Simulation summary

crystal & symmetry & system & theory & remark & result \\
\hline
Al4Zr3Ta3N12 & #166 & - & r²SCAN & - & mean atomic volume 11 Å3/atom \\
CsZr12Sb8N8 & #166 & - & r²SCAN & - & shear elastic modulus 19 GPa; elastic modulus 51 GPa \\
Ni27Cu5Ge31B2 & #6 & - & r²SCAN & - & mean atomic volume 13 Å3/atom \\
K2InCr2HfSe8 & #12 & - & r²SCAN & - & heat of formation -1.0 eV per atom \\
Rb2ZnSiH6 & #186 & - & DD-RSH-CAM with spin-orbit coupling & - & calculated minimum direct energy gap less the fundamental gap with the dielectric-dependent range-separated hybrid DD-RSH-CAM 0.08 eV \\
U4Zr5C9 & #12 & - & r²SCAN & - & density 9.88 g/cm^3; energy above the convex hull of competing phases 12 meV per atom; cohesive energy 7.28 eV per atom; N(E_F) 0.43 per eV per atom \\
SrSiP2 & #19 & - & r2SCANh & - & heat of formation -0.8 eV per atom \\
Ba2AgBiO6 & #225 & - & r2SCAN+rVV10 & - & heat of formation -1.7 eV per atom \\
Hf2TiO6 & #14 & - & r²SCAN & - & heat of formation -3.6 eV per atom \\
Ba3Sr4O7 & #71 & - & r²SCAN & - & heat of formation -2.8 eV per atom \\
Al3O4F & Cmcm & - & PBE0 & - & calculated minimum vertical gap between the valence and conduction bands 7.62 eV; density 3.36 g/cm^3; energy above the convex hull of competing phases 110 meV per atom \\
rhodonite (MnSiO3) & - & - & r2SCAN+U & - & lowest antisite pair formation energy 1.22 eV \\
K4Ti7O14 & #4 & - & r²SCAN & - & density 3.46 g/cm^3; energy above the convex hull of competing phases 3 meV per atom; cohesive energy 6.00 eV per atom \\
Gd12Al12O35 & #6 & - & r²SCAN & - & shear elastic modulus 119 GPa; elastic modulus 298 GPa \\
Rb2CaSnO4 & #60 & (1 0 0) face & band alignment in G0W0 (on r2SCAN's bands) & - & E_vac − E_VBM (G0W0, lowest-energy surface) 2.82 eV; electron affinity χ at the G_0W_0 level -2.11 eV \\
Hf2TaW3 & #166 & - & r²SCAN & - & density 16.25 g/cm^3; energy above the convex hull of competing phases -11 meV per atom; cohesive energy 7.57 eV per atom; N(E_F) 0.40 per eV per atom \\
ScHf6TiN10 & #2 & - & r²SCAN & - & heat of formation -1.8 eV per atom \\
KIr2O4 & #166 & - & r²SCAN & - & net magnetization 0.0 μB/atom \\
CeFeGe2 & #11 & - & r²SCAN & - & heat of formation -0.5 eV per atom \\
MgBeInAsTe2 & #186 & - & r2SCAN+rVV10 & - & mean atomic volume 28 Å3/atom \\
Tc3Si & P42/n & - & GGA-PBEsol & - & calculated bandgap energy 0.0 eV \\
SbAs3Se6 & #11 & (1 0 -2) face & band alignment (HSE06, as a correction to r2SCAN+rVV10) & about 0.4 eV less on a face of like energy & CBM energy above the H⁺/H₂ level at pH 7 (HSE06) -0.07 eV \\
Rb2SrV2O6 & #139 & - & r²SCAN & - & mean atomic volume 15 Å3/atom \\
NaAgGeF6 & #150 & - & HSE & - & mean atomic volume 15 Å3/atom \\